Nb$_{2}$TiRe [P2/m] by MACE-MPA-0 (machine-learned potential) → shear modulus (Hill average) 62.81 GPa, Young's modulus (Hill average) 171.5 GPa, Poisson's ratio (Hill average) 0.366, longitudinal speed of sound in a polycrystal 5.344 km/s, transverse speed of sound in a polycrystal 2.460 km/s, elastic Debye temperature 322.2 K
FeClBr, sheet by PBEsol → density of states within about 0.2 eV of the Fermi level 0.786 states/eV per atom, spin polarisation near the Fermi level -100 %, mean in-plane Young's modulus of the sheet 40.23 N/m, largest spin moment on one atom 3.470 μB